Computed values

- Sc-substituted wurtzite GaN (8.33% cation-site substitution), (0001) film under +1% biaxial strain, one quasirandom Ga44Sc4N48 supercell, lowest of the unconstrained polarization-reversal paths found, 48 f.u. reversed: LDA (remark: not checked against measurements) switching barrier E_b 107.4 meV per formula unit
- gas-phase reaction AsH2(NCO) → AsH + HNCO: PBE0-D3(BJ) (remark: not checked against measurements) reaction enthalpy ΔH_r at T = 298 K 137.6 kJ/mol, ΔS_rxn at 298 K and 1 bar 137 J/(mol K)
- amorphous Al2O3 with 7.2 OH per 100 Å² of surface, tricarbonyl(cycloheptatriene)molybdenum adsorbed on a full inhibitor layer of acetic acid (bound by AcOH + OH* → C2H3O2* + H2O; 5.4 per nm²), less one molecule per cell,, surface cell area 1.11 nm²: transition-state theory on optB88-vdW//r2SCAN+rVV10 (remark: not checked against measurements; one patch of a glass that a learned potential made; the reference layer relaxed to a lower form; the slab has a lower form; with estimated vibrations) Arrhenius desorption activation energy of the intact molecule at 250 °C 0.95 eV, log10[k_des,mol (s⁻¹)] at 150 °C 6.6, log10[k_des,mol (s⁻¹)] at 250 °C 8.8, log10[k_des,mol (s⁻¹)] at 350 °C 10.2
- bare TiN(100), O atom (in C2F3O2; bonded to C, and to Ti of the surface; one of 2 alike) of reacted CF3COOH (split into C2F3O2 (on Ti) and H (on N)), coverage 0.86 per nm²: RPBE ΔSCF on r2SCAN+rVV10 geometries (remark: not checked against measurements; other products may be lower) O 1s binding energy shift relative to O bonded to C in gas-phase CF3COOH (work function of the adsorbate-free surface added) -4.52 eV
- a-Al3O3N, one Ar atom, most stable location in one simulation box, center-to-nearest-atom distance in undisturbed glass: 1.54 Å, shortest contact: Ar···O 2.74 Å: r2SCAN+rVV10 (remark: not checked against measurements; a learned potential made the glass; bonds of the glass change) E(host + dissolved gas) − E(host) − E(free gas) 1.54 eV, zero-point energy correction to the solution energy 0.04 eV
- silicon, F at a substitutional site, charge state +1, F relaxed off-center: HSE06 (partly with r2SCAN force constants) + T-matrix (remark: not checked against measurements; from a small supercell, whose images affect the defect strongly; rough, as an atom is too loosely held to be harmonic; rough, as it relaxed to another structure than r2SCAN's; that move may be an artifact of one k-point; rough, as its distortion may be an artifact of one k-point) frequency of resonant phonon scattering 1.2 THz
- a-InGaZnO4 (cooling rate 270 K/ps), O atom (bonded to 2 Ga and 1 Zn; to 1 In, 1 Ga and 1 Zn without the defect; 2.57 Å from the defect) at an O vacancy holding one H (charge -1; as H on metal; the missing O was bonded to 2 In, 1 Ga and 1 Zn; nearest metals Zn at 1.8 Å, In at 1.8 Å, Ga at 1.9 Å, In at 2.7 Å and Ga at 3.3 Å): LAK on r2SCAN geometries (remark: such values missed their lab check; a learned potential made the glass; it may ionize in a larger cell; metals trap two of the electrons, and in HSE06 such forms are almost never as stable as charge +1; includes a lasting rearrangement of the glass) ¹⁷O quadrupole coupling constant (C_Q) 4.23 MHz
- (0001) face of ruthenium with 25% of its hcp hollows filled by oxygen in a 2×2 superstructure, C atom (bonded to 2 H, N and C) of intact adsorbed BuNH2, coverage 0.99 × 10¹⁴ cm⁻²: PBEsol ΔSCF on r2SCAN+rVV10 geometries (remark: its lab check passed, but had no case like this) C 1s BE (vs. E_F, one-point calibration to experiment) 285.56 eV
- reaction Ti(N(CH3)2)Cl* → Ti(N(CH3)2)* + Cl* on Al-terminated γ-TiAl(110): r2SCAN+rVV10//rev-vdW-DF2 (remark: the same calculation in rev-vdW-DF2 missed its lab check; the energy of spin polarization is rev-vdW-DF2's; the slab's lower magnetic state isn't used) reaction barrier measured from the adsorbed reactant 1.10 eV
- alpha-quartz silica, complex of C replacing O and Mg replacing Si, charge -1, spin 1/2, about C1 symmetry, nucleus: O with 2 Si at 1.59 to 1.63 Å, 2.87 Å from the atom with the most spin: HSE06 local p-channel spin population (PAW-sphere projection) 0.010 electrons
- gas-phase formation of the bare Y⁺ ion via e⁻ + Y(OH) → Y⁺ + OH + 2e⁻: B2GP-PLYP-D3(BJ)//ωB97X-D3(BJ) (remark: not checked against measurements; a ground state's spin is unsure) thermodynamic energy threshold E_thr at 0 K 11.80 eV
- Mo(CO)6* → Mo(CO)5* + CO* on Mo(110) with 4.6 CO/nm² preadsorbed, supercell area of 1.75 nm²: harmonic transition-state theory on optB88-vdW//rev-vdW-DF2 (remark: the same calculation in rev-vdW-DF2 missed its lab check on clean surfaces' barriers; the barrier may be too high, as the path starts above the reactants' lowest state; may be too fast, as any rise to the separated fragments isn't counted) log10 k_fwd (s⁻¹) at 200 °C 8.7, log10 k_fwd (s⁻¹) at 300 °C 9.5, log10 k_fwd (s⁻¹) at 400 °C 10.0, common logarithm of the reaction probability per surface collision from the gas phase at 300 °C, layer blocking not included 0.0
- surface reaction CH3C(CH3)N(a) → CH3C(CH2)N(a) + H(a) on the N termination of ε-TaN(10-11): optB88-vdW//rev-vdW-DF2 (remark: not checked against measurements) ΔE_r (each adsorbed species calculated separately) -1.04 eV
- an isolated pair of neutral Ca and Bi atoms, lowest electronic state found, head-on collision, by centre-of-mass energy: scalar-relativistic MP2 (remark: not checked against measurements; lacks spin-orbit coupling, which matters here) distance of closest approach at 3 eV 2.141 Å, distance of closest approach at 10 eV 1.825 Å, distance of closest approach at 30 eV 1.519 Å, distance of closest approach at 100 eV 1.190 Å
- AlN (wurtzite), Zr content 6.25% of cation sites, compensating cation vacancies 2.08% of cation sites, film orientation (0001), -3% biaxial strain, single quasi-random Al44Zr3N48 supercell, mono-domain: PBEsol (remark: not checked against measurements) C11 382 GPa, C12 173 GPa, C13 122 GPa, C33 330 GPa, C44 87 GPa
- macedonite (lead titanate), C in an interstitial position, each chemical potential set to the energy per atom of the pure element: r2SCAN with HSE06 band edges (remark: a lower state may be missing; not checked against measurements) formation energy with the Fermi level at midgap 2.72 eV, most stable charge state with the Fermi level at midgap 4 e
- short-circuited Mo(110)/Hf0.5Zr0.5O2(001)/Mo(110) capacitor with a polar Pca2_1 film, 8 cation planes thick, ordered alloy, bcc Mo strained to fit the film, abrupt single-domain model, polarization counted from cubic fluorite, with Ta in place of all the outermost cations and 1/2 O added for each outermost cation at its top interface, polarized toward the top interface: PBEsol with a finer k-mesh on r2SCAN+rVV10 geometries (remark: the same calculation in HSE06 missed its lab check) Φ_n (P pointing away from the interface) 1.41 eV, electron barrier height for polarization directed toward the interface 1.03 eV, φ_Bp at the interface where P points from the electrode into the film 2.63 eV, p-type SBH (polarization into the interface) 3.01 eV
- H transfer from adsorbed N2H4 to the surface, leaving adsorbed NH2NH, on Ir(111) already bearing 1.9 MeCp ligands per square nanometer, supercell area of 1.61 nm²: rev-vdW-DF2 (remark: not checked against measurements) ΔE_r (each adsorbed species calculated separately) -0.22 eV
- As in place of one Si atom 2.3 Å below the Mo/Si-terminated tetragonal MoSi2(110) surface: rev-vdW-DF2 z(As) − z(top atoms of clean surface) -2.24 Å, deviation of the arsenic atom from the regular lattice position 0.02 Å, distance from the arsenic atom to its nearest molybdenum neighbor 2.51 Å, distance from the arsenic atom to its nearest silicon neighbor 2.65 Å, QTAIM charge of As -0.44 e, maximum host-atom displacement Δr_max 0.14 Å
- gas-phase dissociation PH2(OtBu) → PH2 + OtBu: r2SCAN-D4//ωB97X-D3(BJ) (remark: not checked against measurements) bond dissociation energy at 0 K 3.06 eV
- wurtzite-structure AlN containing 16.7 at.% calcium and 16.7 at.% titanium relative to total cations, film orientation (0001), 0% biaxial strain, single quasi-random Al32Ca8Ti8N48 supercell, mono-domain: PBEsol (remark: the same calculation in r2SCAN+rVV10 missed its lab check) effective piezoelectric coefficient d33,f of a clamped film along the film normal 7.28 pm/V
- Pt(111) surface with adsorbed Pt(acac)2, acac: acetylacetonate: rev-vdW-DF2 change in zero-point energy upon adsorption -0.02 eV, q_Bader(ads) 0.56 e, ΔWF on adsorption, 1.69 nm² per adsorbate -1.54 eV, top harmonic vibrational frequency of the adsorbed species 3040 1/cm
- the aqueous cleavage of the Si-H bond of Si(SiH3)3-H (a cluster model of silicon) by H3PO4, 3 further explicit waters, etchant at 1 mol/L, direct path with no adduct: r2SCAN-D4/SMD//B3LYP-D4 (remark: this method missed its lab check; the change with temperature is unreliable) per-bond log10 TST rate (rate in s⁻¹) for 1 M etchant at T = 80 °C -4.6, per-bond log10 TST rate (rate in s⁻¹) for 1 M etchant at T = 160 °C -2.9
- amorphous In-Ga oxide (In:Ga = 2:1), O atom (bonded to 2 In and 2 Ga at 1.86 to 2.39 Å), defect-free, quenched sample 1: LAK on r2SCAN geometries (remark: such values missed their lab check; a learned potential made the glass) ¹⁷O quadrupole coupling constant (C_Q) 3.29 MHz